When a sheet of MnCr2O8 (space group P-3) (2 layers) is calculated with r2SCAN, the average electron effective mass is 2.30 m0.
When the (100) surface of Pb2HfRuO6 (space group I4/m) (8.5 Å film) is calculated with r2SCAN, the average nearest-neighbor distance is 2.057 Å, the film thickness measured between the outermost atomic centers is 8.197 Å and the minimum interatomic distance is 1.773 Å.
When the (110) surface plane of RbK4F5 (rubidium potassium fluoride) (space group C2/m) (10.8 Å thick film) is calculated with HSE06, the ionization potential (IP) is 6.7 eV.
We ran r2SCAN on the neutral Vac(P) defect (site 3 of 8) in In3GaAl4P8 (indium gallium aluminum phosphide) (space group P3m1) (pure-element reservoirs, 48-atom supercell) (remark: doubtful) and found that its energy of formation is 2.8 eV.
When the S(B) defect in ReB2-type WB2 (space group P6_3/mmc) (1 out of 16) is calculated with PBEsol, the DOS within ~0.4 eV of EF is 0.238 states/eV per atom.
We ran PBEsol+DMFT on PdCuAsO (space group P4/nmm) and found that its largest screened d-shell local moment in the paramagnetic phase is 0.385 μB and its highest instantaneous on-site magnetic moment of the d electrons is 0.862 μB.
We ran HSE06 on AlB2-type MgB2 (space group P6/mmm) and found that its DOS within ~0.4 eV of EF is 0.179 states/eV per atom.
We ran PBEsol on the (10-10) surface plane of Sc6ZnBi2 intermetallic (space group P-62m) (20.2 Å thick film) and found that its work function is 3.5 eV.
We ran PBEsol on the (001) surface of Co2Pt2Ni5 (space group C2/m) (10.8 Å film) and found that its magnetic moment per atom is 0.9 μ_B/atom.
When the (100) surface of Hf4Rh3Zn (space group I4/mmm) (4.6 Å film) is calculated with r2SCAN+SOC, the DOS within ~0.2 eV of EF is 0.829 states/eV per atom.
We ran PBEsol on the (110) surface plane of Y3CoTe (yttrium cobalt telluride) (space group P2_1/m) (3.5 Å thick film) and found that its calculated energy band gap is 0.0 eV.
We ran rev-vdW-DF2 on the (110) surface plane of Y5Ir4In intermetallic (space group P4/mmm) (7.1 Å thick film) (remark: doubtful: it includes the strain energy of another functional's geometry) and found that its E_surf is 1.4 J/m2.
We ran HSE06 on the (100) surface plane of Sr2CeO4 (strontium cerium oxide) (space group Pbam) (6.1 Å thick film) and found that its electron affinity is 2.5 eV.
When PtIBrCl (space group C2) is calculated with PBEsol, the formation energy per atom is -0.4 eV/atom.
We ran OFR2 on TiNb intermetallic (space group Pm-3m) and found that its DOS within ~0.2 eV of EF is 2.057 states/eV per atom and its mean Fermi velocity ⟨vF⟩ is 3.734 10⁵ m/s.
When Ag2Cu4Al (space group R3m) is calculated with r2SCAN, the DOS within ~0.2 eV of EF is 0.287 states/eV per atom.
When the Sb(Se) defect (site 5 of 6) in Rb2ZnP2Se6 (space group P-1) (1 out of 24) is calculated with HSE06 (remark: doubtful: it includes the strain energy of another functional's geometry), the energy of substitution is 1.8 eV.
We ran SevenNet-0 (machine-learned potential) on YAl2InN4 (space group C2/m) and found that its Hill shear modulus is 80.92 GPa, its Hill-averaged Young's modulus is 212.9 GPa, its highest Γ-point phonon frequency of the simulation cell is 642.8 1/cm, its isotropic Poisson ratio (VRH) is 0.315, its longitudinal wave velocity of the polycrystalline aggregate is 7.207 km/s and its transverse sound velocity vt of the polycrystalline aggregate is 3.743 km/s.
We ran r2SCAN+rVV10 on a nanosheet of Nb2W2O11 (niobium tungsten oxide) (space group R-3m) (2L) and found that its cleavage energy Ecl is 0.6 J/m2.
We ran r2SCAN on La6SbBi5(010) (space group C2/m) (20.8 Å thick film) and found that its E_surf is 0.9 J/m2.
We ran r2SCAN on the (110) surface plane of Ti2WAl intermetallic (space group Fm-3m) (8.9 Å thick film) and found that its average nearest-neighbor distance is 2.670 Å, its film thickness measured between the outermost atomic centers is 6.710 Å and its minimum interatomic distance is 2.589 Å.
We ran SCAN on the As(Al) defect in rock-salt AlN (1 out of 27) (remark: doubtful: it includes the strain energy of another functional's geometry) and found that its energy of substitution is 7.2 eV.
When the neutral H(i) defect in B8 AlP (48 atoms per supercell) is calculated with v2-sregTM, the DOS within ~0.4 eV of EF is 0.100 states/eV per atom.
When the Cd(Mg) defect (site 2 of 3) in Ba2Mg4InGa3 intermetallic (space group P-4m2) (1 out of 16) is calculated with PBEsol, the energy of substitution is -0.1 eV.